transition-state theory on rev-vdW-DF2//r2SCAN+rVV10 (no better than guessing on published processes) gives the initial uptake of tricarbonyl(trimethylenemethane)ruthenium after the inhibitor CF3COOH (100 Pa; a layer with a one-molecule gap in each cell wherever it stays) on clean Ru(0001) compared with amorphous SiO₂ with an OH density of 4.1 nm⁻² (gas-phase precursor at a pressure of 10 Pa) (remark: this method missed its lab check on sticking probabilities; first steps on ideal surfaces, not a film's selectivity; one patch of a glass that a learned potential made; the reference surface relaxed to a lower form; the slab has a lower form; this approach missed its lab check on selectivity) a base-10 logarithm of the uptake rate on Ru(0001) relative to SiO₂ at 150 °C of -25.4.